Calculated properties

According to DFT (PBEsol), Sn2Ge5C (space group Cmm2) has a lowest ω_opt(Γ) (< 0 if imaginary) of 57.57 1/cm.
At the DFT (LDA) level, ordered Si0.5Ge0.5O2 (space group C222_1, orthorhombic) shows a calculated energy gap of 4.23 eV.
At the rSCAN level, CsCl-type NiMn (-1.6% uniaxial strain along [110]) shows a N(E) within ~0.2 eV of EF of 0.492 states/eV per atom, a Fermi velocity averaged over the Fermi surface of 4.419 10⁵ m/s, a spin polarization near the Fermi level of -35.59 % and a maximum site-projected spin moment of 3.829 μB.
According to MACE-MPA-0 (machine-learned potential), Mg5TiAl2 (space group C222) has a formation enthalpy of 0.03 eV/atom.
At the DFT (PBEsol) level, CaB2SiO6 (space group R-3) shows a conduction-band effective mass of 1.78 m_e.
According to DFT (LDA), In2S3 (space group C2/m, monoclinic) (+1% biaxial strain in the (001) plane) has a ΔE vs. the undeformed cell of 1.560 meV/atom and a ⟨σ∥⟩ (tension positive) of 1.106 GPa.
At the PET-OMat-S (machine-learned potential) level, ScTiN (space group P-6m2, hexagonal) (on the lattice of ScZrN) shows a lowest ω_opt(Γ) (< 0 if imaginary) of 43.65 1/cm.
According to v2-sregTM, MnAl2 (space group P4/mmm, tetragonal) (on the lattice of MnGa2) has a calculated energy gap of 0.00 eV.
At the DFT (r2SCAN) level, Ti5Cu (space group P4/mmm, tetragonal) shows an electrical resistivity at 300 K of 71.6 uOhm cm.
According to DFT (r2SCAN), ordered Cs0.5K0.5LiSnS2 (space group Cm, monoclinic) (remark: without LO-TO splitting) has a highest-frequency Γ mode without LO–TO splitting of 454 1/cm.
At the PET-OMAD-S (machine-learned potential) level, CuGePS (space group R3m, rhombohedral) shows a Hill-averaged shear modulus GH of 36.70 GPa, a Young's modulus (Voigt–Reuss–Hill average) of 96.17 GPa, a c11 of 133.4 GPa, a c12 of 58.84 GPa, a c13 of 52.12 GPa and a c33 of 170.4 GPa.
According to PET-OMat-S+D3(BJ) (machine-learned potential), CuAu-type In0.5Ga0.5As (+3% uniaxial strain along [001], other dimensions held) has a ΔE vs. the undeformed cell of 6.142 meV/atom and a uniaxial stress (tension positive) of 2.506 GPa.
At the DFT (PBEsol) level, TaZn5 (space group P-62m, hexagonal) (remark: without LO-TO splitting) shows a highest-frequency Γ mode without LO–TO splitting of 266 1/cm.
According to hybrid DFT (HSE06), ordered In0.4Ga0.2Al0.4As (space group I-4m2, tetragonal) has a calculated energy gap of 1.32 eV.
According to DFT (r2SCAN), TiMoAl2 (space group Imm2, orthorhombic) has a formation enthalpy of -0.30 eV/atom.
At the DFT (PBEsol) level, BaGa2O4 (space group P6_322, hexagonal) shows a lowest ω_opt(Γ) (< 0 if imaginary) of -94.25 1/cm, a mean electronic dielectric constant ε∞ of 3.499, a directionally averaged long-wavelength refractive index of 1.871 and an extraordinary minus ordinary refractive index of -0.017.
At the DFT (PBEsol) level, Li3TaSe2Te2 (space group Cmm2, orthorhombic) (-0.75% uniaxial strain along [010]) (remark: without LO-TO splitting) shows a highest-frequency Γ mode without LO–TO splitting of 390 1/cm.
According to mTASK, ordered Mg0.25Cd0.75S0.75Se0.25 (space group P3m1, trigonal) (at 3 GPa) has a calculated energy gap of 2.99 eV.
At the HSE03+SOC level, cubic perovskite BaNbO3 (space group Pm-3m) shows a calculated energy gap of 0.00 eV.
At the SCAN+rVV10 level, InGa2B2Sb5 (space group R3m, rhombohedral) shows a calculated energy gap of 0.00 eV.
According to DFT (r2SCAN), BaCu2P4 (space group I4/mmm, tetragonal) has an ab-plane electron-phonon resistivity at 300 K of 71.22 uOhm cm, a ρc (phonon-limited, 300 K) of 97.68 uOhm cm, an electron-phonon coupling strength λ of 0.596 and an electron MFP at 300 K of 8.610 nm.
At the r²SCAN+SOC level, Hf3TaN (space group Pm-3m, cubic) shows a N(E) within ~0.2 eV of EF of 0.519 states/eV per atom.
At the hybrid DFT (HSE06) level, CsLaTl2I6 (space group R3, rhombohedral) (remark: without LO-TO splitting) shows a highest-frequency Γ mode without LO–TO splitting of 125 1/cm.
According to DFT (PBEsol), Ag2CuIn (space group P4/mmm, tetragonal) (remark: without LO-TO splitting) has a highest-frequency Γ mode without LO–TO splitting of 175 1/cm.
According to DFT (PBEsol), ordered Sn0.5Si0.5 (space group Cm, monoclinic) (remark: doubtful: it relaxed to a cell whose proportions differ from the given one's by over 8%) has a mean atomic volume of 26.7 Å³ per atom.
At the r²SCAN+D4 level, K2NiF4-type Ca2SiO4 (space group I4/mmm) (+2.4% uniaxial strain along [110], other dimensions held) shows a ΔE vs. the undeformed cell of 6.288 meV/atom and a uniaxial stress (tension positive) of 7.744 GPa.
According to PBEsol+DMFT, CrIrTe (space group Cmcm, orthorhombic) (+1.2% shear strain between [010] and [001]) has a calculated energy gap of 0.00 eV.
At the DFT (r2SCAN) level, Y3In (space group P4/mmm, tetragonal) shows a ρ of 5.225 g/cm3, a mean NN distance of 3.357 Å, an a of 3.606 Å, a lattice constant c of 9.322 Å and an average of the 8 shortest interatomic distances from the In site of 3.273 Å.
At the PET-OMat-S (machine-learned potential) level, BaSrSbI (space group R3m, rhombohedral) shows a bulk modulus B0 of 20 GPa.
According to optB88-vdW, SrAg4Zn (space group P-6m2, hexagonal) has a calculated energy gap of 0.00 eV.
According to DFT (PBEsol), ordered BaTe0.6S0.2Se0.2 (space group Cm, monoclinic) has a mean atomic volume of 38.3 Å³ per atom.
According to TPSS, Nb4InGeN2 (space group P-6m2, hexagonal) (remark: doubtful: it includes the strain energy of another functional's geometry) has a formation enthalpy of -0.69 eV/atom.